Calculations on a Ni-on-Cu substitution in V<sub>2</sub>CuAl (P4/mmm) (1 in 8) with DFT-HSE06 yield a density of states within about 0.4 eV of the Fermi level of 0.651 states/eV per atom.
With OFR2, we obtain for a Hf-on-Ti substitution (14-fold site) in Ti<sub>4</sub>Ru<sub>5</sub>Al (P4/mmm) (5% Hf) a density of states within about 0.4 eV of the Fermi level of 0.279 states/eV per atom.
Calculations on La<sub>2</sub>MnPt<sub>3</sub>As<sub>4</sub> (P-4m2) with OFR2 (remark: not the ground state) yield a density of states within about 0.4 eV of the Fermi level of 0.443 states/eV per atom, a spin polarisation near the Fermi level of -27.26 % and a largest spin moment on one atom of 3.605 μB.
With DFT-PBEsol, we obtain for a neutral H interstitial in Y<sub>3</sub>PtZn<sub>2</sub> (P-3m1) (36-atom cell) a density of states within about 0.4 eV of the Fermi level of 0.611 states/eV per atom.
Calculations on a neutral N interstitial in NbRhCo<sub>4</sub> (F-43m) (24-atom cell) with DFT-r2SCAN yield a density of states within about 0.4 eV of the Fermi level of 0.900 states/eV per atom, a spin polarisation near the Fermi level of -52.18 %, a net spin moment of the cell of 27.04 μB and a largest spin moment on one atom of 1.905 μB.
Calculations on the neutral Ba vacancy (14-fold site) in ordered Ba<sub>0.75</sub>Sr<sub>0.25</sub>Mg (P4/mmm) (32-atom cell) with DFT-r2SCAN yield a density of states within about 0.4 eV of the Fermi level of 0.981 states/eV per atom.
With rMS-RPBEl, we obtain for WMoSiGe<sub>3</sub> (Cm) a density of states within about 0.4 eV of the Fermi level of 0.200 states/eV per atom.
With DFT-r2SCAN, we obtain for a neutral Ge antisite on the Ru site in Ca<sub>2</sub>RuNiGe<sub>2</sub> (P-4m2) (24-atom cell) a density of states within about 0.4 eV of the Fermi level of 0.533 states/eV per atom.
With OFR2, we obtain for the neutral Ir vacancy (4-fold site) in ScIr<sub>6</sub>Si<sub>4</sub> (P-6m2) (33-atom cell) a density of states within about 0.4 eV of the Fermi level of 0.344 states/eV per atom.
Calculations on ordered Sr<sub>0.5</sub>Ca<sub>0.5</sub>N<sub>2</sub> (C2) with optB88-vdW yield a density of states within about 0.4 eV of the Fermi level of 0.451 states/eV per atom.
Calculations on MgAu<sub>6</sub>Zn<sub>5</sub> (Immm) with DFT-r2SCAN yield a density of states within about 0.4 eV of the Fermi level of 0.221 states/eV per atom.
With r2SCAN+SOC, we obtain for a Cl-on-S substitution in Ti<sub>2</sub>S<sub>3</sub> (R-3) (1 in 18) a density of states within about 0.4 eV of the Fermi level of 0.615 states/eV per atom.
With mBEEF, we obtain for an Y-on-La substitution (next to 3 As and 3 Se) in La<sub>8</sub>As<sub>4</sub>PSe<sub>3</sub> (R-3m) (1 in 16) a density of states within about 0.4 eV of the Fermi level of 0.373 states/eV per atom.
Calculations on a Zn-on-Mg substitution in BaCa<sub>2</sub>Mg<sub>2</sub>Sn<sub>2</sub> (R-3m) (1 in 8) with DFT-r2SCAN yield a density of states within about 0.4 eV of the Fermi level of 0.204 states/eV per atom.
Calculations on ZrPt<sub>4</sub>Hg<sub>2</sub>Au<sub>2</sub> (Imm2) with DFT-PBEsol yield a density of states within about 0.4 eV of the Fermi level of 0.553 states/eV per atom.
With vdW-DF-cx, we obtain for a N-on-O substitution (next to 2 Ti and 1 V) in WTi<sub>2</sub>VO<sub>8</sub> (Cmmm) (1 in 16) (remark: not the ground state) a density of states within about 0.4 eV of the Fermi level of 0.401 states/eV per atom, a spin polarisation near the Fermi level of 59.52 %, a net spin moment of the cell of 4.976 μB and a largest spin moment on one atom of 1.892 μB.
Calculations on an As-on-Si substitution in Mo<sub>6</sub>GaSi (Pm-3) (1 in 4) with DFT-r2SCAN yield a density of states within about 0.4 eV of the Fermi level of 0.456 states/eV per atom.
With r2SCAN+SOC, we obtain for Zr<sub>4</sub>Zn<sub>2</sub>In<sub>5</sub> (P2/m) a density of states within about 0.4 eV of the Fermi level of 0.402 states/eV per atom.
With DFT-r2SCAN, we obtain for a neutral N interstitial in TiPdIn (P6<sub>3</sub>/mmc) (36-atom cell) a density of states within about 0.4 eV of the Fermi level of 0.636 states/eV per atom.
Calculations on U<sub>2</sub>Co<sub>2</sub>In (P4/mbm) with DFT-PBEsol yield a density of states within about 0.4 eV of the Fermi level of 2.024 states/eV per atom.
Calculations on a Sr-on-Ba substitution (4-fold site) in Ba<sub>5</sub>As<sub>2</sub> (C2/c) (10% Sr) with DFT-r2SCAN yield a density of states within about 0.4 eV of the Fermi level of 0.834 states/eV per atom.
Calculations on Ge substituting for Ag in alpha′-Ag3In (Pm-3m) (1 in 24) with DFT (LDA) yield a density of states within about 0.4 eV of the Fermi level of 0.310 states/eV per atom.
Calculations on LaYBC<sub>2</sub> (I4mm) with DFT-HSE06 yield a density of states within about 0.4 eV of the Fermi level of 0.243 states/eV per atom.
With WC, we obtain for a Cu-on-Pd substitution (11-fold site) in Pd<sub>2</sub>P (P31m) (1 in 18) a density of states within about 0.4 eV of the Fermi level of 0.503 states/eV per atom.